compound & symmetry & method & net spin moment [μB per atom] \\
\hline
LaMoO₆Ra₂ & C2/m, no. 12 & r2SCAN+U & 0.00 \\
As₂MnRhSr & I4̄m2, no. 119 & DFT (r2SCAN) & 0.00 \\
Cr₅Mo & Cmmm, no. 65 & DFT (r2SCAN) & 0.00 \\
Na₃Te₆ThTi₂ & C2/m, no. 12 & r2SCAN+rVV10 & 0.25 \\
MgCrV(PO4)2(OH)2 & P-1 & r2SCAN+U & 0.00 \\
As₂BeMnRb & I4̄m2, no. 119 & DFT (r2SCAN) & 0.80 \\
Bi₂NiO₈Rh & P2/m, no. 10 & r2SCAN+U & 0.00 \\
Mn₇Pd₉ & I4/mmm, no. 139 & DFT (r2SCAN) & 0.28 \\
B₄FeMn₃ & Pm, no. 6 & DFT (r2SCAN) & 1.03 \\
Ba₂MgO₆Sb & R3̄m, no. 166 & DFT (r2SCAN) & 0.10 \\
K₅S₆Ti₂ & C2/c, no. 15 & r2SCAN+rVV10 & 0.08 \\
La5Fe3In2 & I213 & DFT (r2SCAN) & 0.00 \\
FeGeLa & P4/nmm, no. 129 & DFT (r2SCAN) & 0.00 \\
FeN₂Ti₄ & Cmcm, no. 63 & DFT (r2SCAN) & 0.00 \\
FeGe₂RuSr & I4̄m2, no. 119 & DFT (r2SCAN) & 0.47 \\
CuFe₂Ge₂ & Pmma, no. 51 & DFT (r2SCAN) & 0.00 \\